First-principles data

CH$_{3}$CHOH on Cl-precovered Ru(0001) (5.9 Cl/nm²), slab cell with a surface area of 1.02 nm² by rev-vdW-DF2 -> shortest bond from adsorbate C to surface Ru 2.17 Å, shortest bond from adsorbate O to surface Ru 2.15 Å, C-H bond length within the adsorbate 1.10 Å, C-C bond length within the adsorbate 1.51 Å, C-O bond length within the adsorbate 1.48 Å, O-H bond length within the adsorbate 1.00 Å